Calculated properties

Within PET-OMat-S (machine-learned potential), a neutral vacancy on the Ir sublattice in LaTi2Ir2 in #139 (25-atom supercell, referenced to the pure elements) is found to have an E_form of 3.77 eV.
A thin (10-10)-oriented layer of La6GaSb2 (roughly 15 angstroms thick, using the ordered phase's crystallographic axes, outermost lanthanum atoms replaced by yttrium) was studied in HSE06, where its theoretical electronic band gap equals 0.00 eV.
Neutral interstitial H in ordered TiNb4Ge1.5Si1.5 in #1 (32-atom supercell, referenced to the pure elements) was studied in optB88-vdW (remark: doubtful: it includes the strain energy of another functional's geometry), where its E_form equals -0.20 eV.
Within MS-B86bl, a sheet of LuScS2Br2 in Pmm2 (2 layers) is found to have a m_h* (harmonic average over directions) of 0.486 mₑ.